We ran optB86b-vdW on r2SCAN geometries on K solute in tantalum hemicarbide (Ta2C) (P-3m1, trigonal) (rich limits set by the pure elements or spontaneous vacancies, ignoring other compounds) (remark: the same calculation in r2SCAN missed its lab check) and found that its equilibrium activation energy for diffusion by the Ta vacancy mechanism, relative to its most stable site (Ta-rich limit) is 7.44 eV and its activation energy for Ta-vacancy-mediated diffusion at equilibrium under C-rich conditions, referenced to the most stable site is 6.44 eV.